{"formula": "NbSn", "sg": "#139", "xc": "OFR2", "density of states within about 0.2 eV of the Fermi energy [states/eV per atom]": 0.712, "mean carrier speed at the Fermi energy [10⁵ m/s]": 3.438}
{"formula": "thiourea (CH4N2S) phase VI", "case": "pressurized to 1 GPa", "xc": "r2SCAN+D3(BJ)-ATM", "average volume per atom [Å^3/atom]": 9.8}
{"formula": "Hf2W2N3", "sg": "Imm2", "case": "-3% biaxial strain in the (010) plane", "xc": "MACE-MPA-0 (machine-learned potential)", "average volume per atom [Å^3/atom]": 11.7}
{"formula": "Ca2Au4Zn3Ga", "sg": "P-4m2", "xc": "GGA-PBEsol", "theoretical energy gap [eV]": 0.00}
{"formula": "ordered Cs1.5Rb0.5S", "sg": "#115", "xc": "HSE", "average volume per atom [Å^3/atom]": 44.0}
{"formula": "SiO2", "sg": "I41/amd", "case": "started as I41/amd", "xc": "HSE", "theoretical energy gap [eV]": 7.45, "expt.": "SiO2 (phase not stated): band gap 9.0 eV (300 K)"}
{"formula": "CuBC4N4", "sg": "P-43m", "case": "+2% biaxial strain in the (110) plane", "xc": "HSE06+BSE", "ground-state direct-exciton binding energy [eV]": 1.601, "lowest bright exciton energy [eV]": 3.308, "index of refraction at 589 nm (excitons included)": 1.917}
{"formula": "AgCNO", "sg": "#11", "case": "pressurized to 3 GPa", "xc": "PBEsol+D3(BJ)", "electron effective mass [m_e]": 1.59}
{"formula": "FeCo2Sn", "sg": "P4/mmm", "xc": "PBEsol+SOC", "density of states within about 0.2 eV of the Fermi energy [states/eV per atom]": 0.922, "highest spin moment of any atom [μB]": 2.778, "maximum absolute local orbital moment [μB]": 0.077}
{"formula": "Pt3Se4Te2", "sg": "#8", "case": "pressurized to 3 GPa", "xc": "r2SCAN+D3(BJ)", "maximum first-shell bond length around platinum [Å]": 2.634, "ΔV/V [%]": -5.241}
{"formula": "Zn6GaAl", "sg": "Amm2", "xc": "r²SCAN", "density of states within about 0.4 eV of the Fermi energy [states/eV per atom]": 0.272}
{"formula": "ordered Mg0.5Cd0.5CoO2", "sg": "#65", "xc": "r²SCAN", "density of states within about 0.2 eV of the Fermi energy [states/eV per atom]": 0.474, "electron spin polarization in an energy window around EF [%]": -79.96, "highest spin moment of any atom [μB]": 2.683}
{"formula": "Ag3NO3Se", "sg": "#161", "xc": "vdW-DF-cx", "remark": "doubtful: it includes the strain energy of another functional's geometry", "formation enthalpy [eV/atom]": 0.10}
{"formula": "Cd2SSe2Zn", "sg": "#36", "case": "-1.2% uniaxial strain parallel to [100]", "xc": "PET-OMat-S (machine-learned potential)", "average volume per atom [Å^3/atom]": 26.2}
{"formula": "Br6CdSn", "sg": "#148", "xc": "r²SCAN", "theoretical density [g/cm^3]": 4.908, "mean nearest-neighbour (NN) spacing [Å]": 2.660, "cell parameter a [Å]": 6.724, "unit-cell parameter c [Å]": 18.42, "average nearest-neighbor distance at the 6-coordinate Sn site [Å]": 2.640}
{"formula": "Br2C4F6Te", "sg": "#15", "xc": "vdW-DF2", "electron effective mass [m_e]": 2.39}